Computed values

compound	symmetry	system	method	defect formation enthalpy ΔH_f [eV]
TaMo2ReSe8	#25	neutral vacancy on the selenium sublattice (next to 1 Mo and 2 Ta), 24-site supercell, all Δμ = 0 relative to the elemental phases	rVV10	2.73
MgRh4Zn2In	P4/mmm	neutral Mg vacancy, 32-atom cell, from the pure elements	BEEF-vdW	3.19
W3Cr2N5	#187	neutral vacancy on the tungsten sublattice (site 1 of 2), 40-site supercell, all Δμ = 0 relative to the elemental phases	PET-OMat-S (machine-learned potential)	-0.50
Bi3Te2Se	#164	neutral vacancy on the selenium sublattice, 36-site supercell, all Δμ = 0 relative to the elemental phases	rVV10	2.00
Fe3Ir	#225	neutral vacancy on the iridium sublattice, 32-site supercell, μ_Ir at the Ir-rich limit	r²SCAN+rVV10	2.95
Y2IrNi	#225	neutral vacancy on the iridium sublattice, 32-site supercell, all Δμ = 0 relative to the elemental phases	PET-OMat-S (machine-learned potential)	1.95
Sc4AsSb2Bi	P2/m	neutral As-on-Bi antisite, 32-atom cell, from the pure elements	DFT (PBEsol)	-1.39
Ga7P3As3Sb	#8	neutral arsenic self-interstitial, 42-site supercell, all Δμ = 0 relative to the elemental phases	DFT (r2SCAN)	3.33